Formula; Symmetry; Theory; Result
C5H6N2O4; P-1; r2SCAN+rVV10; "elastic modulus c11 21.4 GPa; elastic modulus c12 12.7 GPa; elastic modulus c13 8.6 GPa; elastic modulus c22 50.9 GPa; elastic modulus c23 12.3 GPa; elastic modulus c33 42.4 GPa"
CsIn3F10; Pmma; r²SCAN; "elastic modulus c44 30.9 GPa; elastic modulus c55 20.7 GPa; elastic modulus c66 15.3 GPa"